First-principles data

Within r²SCAN, the InSnTe2(110) surface (#123) is found to have a surface energy γ of 0.22 J/m2.
Pnnm Zr2Se(010) grown on R-3m PtCoO2(0001) was studied in r2SCAN+rVV10, where its ideal work of separation (W_sep) equals 5.84 J/m2, its shortest nearest-neighbour distance across the interface equals 2.37 Å and its V_CPD equals -1.59 eV.
Within r2SCAN+rVV10, Fm-3m NaBr(110) grown on F-43m TiCoSb(110), fit 2 is found to have an ideal work of separation (W_sep) of 1.12 J/m2, a shortest nearest-neighbour distance across the interface of 2.56 Å and an interfacial dipole energy of -1.72 eV.
Within r2SCAN+rVV10, Fm-3m Pt(111) grown on P6_3/mmc TaS2(0001) is found to have an ideal work of separation (W_sep) of 1.53 J/m2, a shortest nearest-neighbour distance across the interface of 2.26 Å and a V_CPD of -0.250 eV.
Within r2SCAN+rVV10, P-6m2 MoP(10-10) on Fm-3m CaS(100) (remark: this method failed a lab check: work of separation) is found to have an ideal work of separation (W_sep) of 0.614 J/m2.
Within the RPA on formation and cohesion (on r2SCAN's orbitals), B3VW (#63) is found to have an E_f (RPA) of -0.56 eV per atom.
P-6m2 WC(10-10) on Fm-3m NiSi2(110), fit 3 was studied in r2SCAN+rVV10, where its ideal work of separation (W_sep) equals 3.14 J/m2, its shortest nearest-neighbour distance across the interface equals 1.83 Å and its V_CPD equals 0.755 eV.
Within r2SCAN+rVV10, P63/mmc Ta2AlC(0001) on P63/mmc GaS(0001) (remark: this method failed a lab check: work of separation) is found to have an ideal work of separation (W_sep) of 1.78 J/m2.
Im-3m Nb(100) deposited on Fm-3m CaO(100) was studied in r2SCAN+rVV10 with HSE06 band edges (remark: this method failed a lab check: a barrier's change between two metals on one substrate), where its Ec − EF at the interface equals 0.733 eV and its EF − Ev at the interface equals 4.58 eV.
Within an estimate of the branch point (r2SCAN+rVV10), Al2HgMg4Se4Te4 (#119) is found to have an EBP − E_VBM of 0.96 eV.
Within r2SCAN+rVV10 with HSE06 band edges, a film of Pm-3m KMgF3(100) on I4/mmm BaO2(001), fit 2 is found to have a VBO (film relative to the substrate) of -3.56 eV and a CBO (film relative to the substrate) of 2.38 eV.
Within r²SCAN, the PV3(100) surface (#82) is found to have a surface energy γ of 2.65 J/m2.